InGaZnO4 (amorphous, low density, 5.24 g/cm³), In atom (neighbours O at 2.05, 2.10, 2.11, 2.13 and 2.14 Å; nearest metal In at 3.19 Å; 3.24 Å from the defect) at interstitial H (charge 0; as H on metal; nearest metals Zn at 1.8 Å, Ga at 3.1 Å, Zn at 3.2 Å, In at 3.2 Å and In at 3.3 Å) by LAK on r2SCAN geometries (remark: a learned potential made the glass; this form is never the stable one in HSE06) => s-orbital spin population in the atom's PAW sphere -0.002 electrons, p spin population ρp inside the atom's PAW sphere -0.002 electrons, l = 2 spin population in the atom's PAW augmentation sphere 0.000 electrons